DFT results

Compound  Symmetry  System  Method  Remark  Surface energy [J/m²]
(102)-oriented PbZr2O2 surface  No. 139  -  DFT (r2SCAN)  -  1.02
ThHg6  P4/mmm  (100) surface  DFT (r2SCAN)  -  0.60
(001)-oriented Ac3Zn2Si4 surface  No. 12  -  r²SCAN+rVV10  -  1.14
(10-1)-oriented Li6ZnGe2 surface  No. 12  -  DFT (r2SCAN)  perhaps lowered by a distortion  0.52
(101)-oriented perovskite TmRhO3 surface  -  -  r²SCAN+rVV10  may be polar  2.39
(013)-oriented V5GaC2 surface  No. 71  -  r²SCAN+rVV10  -  2.94
cubic Rb3Bi  Fm-3m  (311) surface  r²SCAN+rVV10  perhaps lowered by a distortion  0.34
(10-10)-oriented YBi3O6 surface  No. 148  -  DFT (r2SCAN)  perhaps lowered by a distortion  0.38
Fe4CoGe  P4/mmm  (111) surface  DFT (PBEsol)  -  2.35
(120)-oriented Sc11Cu4Al9 surface  No. 65  -  DFT (r2SCAN)  -  1.59
(021)-oriented Sr(N3)2 surface  No. 70  -  DFT (r2SCAN)  -  0.32
(011)-oriented CdSnGeSbP surface  No. 1  -  DFT (r2SCAN)  perhaps lowered by a distortion  0.48
(100)-oriented alpha-Mg2GeO4 surface  -  -  r²SCAN+U  -  1.14
(10-11)-oriented Sc2Fe3Si surface  No. 194  -  DFT (r2SCAN)  -  2.10
Pb4Zr3TiO12  P1  (101) surface  DFT (r2SCAN)  -  1.03
(101)-oriented SrCdBi2 surface  No. 139  -  DFT (r2SCAN)  -  0.50
(001)-oriented La3In5O12 surface  No. 6  -  DFT (r2SCAN)  -  1.23
(310)-oriented β-Ti3Au surface  -  -  r²SCAN+rVV10  -  2.44
(013)-oriented Cs2ZnZrSe4 surface  No. 70  -  r²SCAN+rVV10  -  0.25
(011)-oriented Ga8SiO14 surface  No. 26  -  DFT (r2SCAN)  may be polar  1.05
(001)-oriented Hf2Au surface  No. 139  -  DFT (r2SCAN)  -  1.60
(10-13)-oriented MoOs3 surface  No. 194  -  DFT (r2SCAN)  -  3.28
(213)-oriented chalcopyrite BeGeP2 surface  -  -  DFT (r2SCAN)  may be polar  1.29
(012)-oriented Mn3Fe surface  No. 47  -  r²SCAN+rVV10  -  2.23